MnFe$_6$Pt$_2$Ni (space group #99) by DFT (PBEsol) (remark: doubtful) => elastic constant C$_{13}$ 182.3 GPa, elastic constant C$_{33}$ 240.6 GPa, elastic constant C$_{44}$ 134.3 GPa, maximum site-projected spin moment 2.863 μ_B, Poisson's ratio (Voigt–Reuss–Hill average) 0.310
hexagonal lithium cadmium borate, neutral Cd monovacancy, 36-atom supercell by rev-vdW-DF2 (remark: doubtful: the moment doesn't fit the electron count, so bands are partly filled on this k-mesh) => total spin moment per cell 1.735 μ_B, maximum site-projected spin moment 0.390 μ_B
InNH5OF4 (space group P-1), neutral F vacancy (site 1 of 4), 24-atom cell by PBEsol+SOC => total spin moment per cell 0.959 μ_B, maximum site-projected spin moment 0.330 μ_B, largest magnitude of the atomic orbital moment μ$_L$ 0.003 μ_B
BaScCuSe$_3$ (space group #11) by HSE06 hybrid DFT => unit-cell parameter a 8.500 Å, b lattice parameter 4.058 Å, lattice constant c 9.157 Å, density 5.314 g/cm³, mean NN distance 2.686 Å, β (conventional cell) 107.2 degrees
Th$_2$NSbO (space group #119) by MACE-MPA-0 (machine-learned potential) => V/N 21 Å³/atom
NbW$_2$S$_3$Te$_3$ (space group #8), atomically thin sheet, 1 layer thick by r2SCAN meta-GGA (remark: doubtful: it includes the strain energy of another functional's geometry) => formation energy from the elements -0.6 eV/atom
Ta$_6$Ru$_7$ (space group #166) by PET-MAD-S 1.6 (machine-learned potential) => arithmetic mean of the Voigt and Reuss shear moduli 83.28 GPa, VRH Young's modulus 225.4 GPa, elastic constant C$_{11}$ 391.7 GPa, elastic constant C$_{12}$ 178.1 GPa, elastic constant C$_{13}$ 184.8 GPa, elastic constant C$_{33}$ 424.3 GPa
SrH$_2$S$_2$ (space group #164), neutral Sr monovacancy, 45-atom supercell by r²SCAN+rVV10 => total spin moment per cell 2 μ_B
mercury tungstate (HgWO$_4$) (space group #15), Hg-site Al, 1-in-4 replacement by r²SCAN+D3(BJ) => ΔE$_{sub}$ -4.0 eV
IrPdSi$_2$ (space group #26), (010) slab, 12.1 Å thick by PET-MAD-S 1.6 (machine-learned potential) => E$_{surf}$ 2.1 J/m2
K$_2$Na$_2$ThO$_4$ (space group #12), (001) slab, 14.2 Å thick by r²SCAN+D3(BJ)-ATM => E$_{surf}$ 0.4 J/m2
Sb$_2$Se$_2$Te (space group #166) by HSE06+D3(BJ) => calculated widest band gap in the vicinity of the Fermi level 0.723 eV, calculated gap between the highest occupied and lowest unoccupied levels 0.723 eV
AuAg15In4 (space group P4/mmm), neutral Au-on-In antisite (site 1 of 2), 40-atom cell, from the pure elements by PET-OMAD-S (machine-learned potential) => energy of formation 0.1 eV
AcCN2F (space group P21/m), (010) surface, 8.2 Å film by HSE06 hybrid DFT => calculated direct band gap 4.701 eV
FeRh$_2$S$_4$ (space group #227) by DFT-LDA => formation energy from the elements -0.7 eV/atom
NbMo3S4Se4 (space group Pmm2), Cl substituting for S (next to 3 Mo), 1 in 16 by HSE06+D3(BJ) (remark: doubtful: it includes the strain energy of another functional's geometry) => ΔE$_{sub}$ 0.3 eV
ZrTi2N4 (space group Cmcm), C substituting for N (next to 2 Ti and 2 Zr), 1 in 24 by HSE06 hybrid DFT => electronic DOS in a window of about ±0.4 eV centered on the Fermi energy 0.109 states/eV per atom
Ca$_2$MgPt$_2$, (100) surface slab, thickness ~9 Å, Cd replacing the outermost Ca atoms by optB88-vdW (remark: doubtful) => electronic DOS in a window of about ±0.2 eV centered on the Fermi energy 0.340 states/eV per atom
MgIrO$_4$ (space group #14), (001) slab, 5.0 Å thick by DFT-LDA => calculated E$_g$ 0.0 eV
ScPdCuSn (space group #216), Sn-site Si, 1-in-8 replacement by DFT (PBEsol) => ΔE$_{sub}$ 0.1 eV
ScIn$_2$N$_3$ (space group #164), Sc-site Mg, 1-in-4 replacement by r2SCAN meta-GGA => ΔE$_{sub}$ 3.6 eV
AgTeF$_6$ (space group #163) by MS0 => electronic DOS in a window of about ±0.4 eV centered on the Fermi energy 0.189 states/eV per atom
La$_2$PdAs$_2$ (space group #194), neutral La self-interstitial, 30-atom supercell, referenced to the pure elements by optB88-vdW (remark: doubtful: it includes the strain energy of another functional's geometry) => energy of formation 2.4 eV
BeZn$_7$Te$_8$ (space group #38) by HSE06 hybrid DFT => formation energy from the elements -0.6 eV/atom